DFT results

cadmium aluminum oxide Cd$_{3}$Al$_{2}$O$_{6}$ in R3m, #160 by vdW-DF-cx => density of states within about 0.4 eV of the Fermi level 0.189 states/eV per atom
intermetallic VCo$_{3}$ in P6$_{3}$/mmc, #194, -3% biaxial strain in the (10-10) plane by LDA => density of states within about 0.4 eV of the Fermi level 1.015 states/eV per atom